Calculated properties

- TiCoSi [P31m], Lu substituting for Ti, 1 in 9: SCAN+rVV10 (remark: doubtful: it includes the strain energy of another functional's geometry) substitution energy 0.9 eV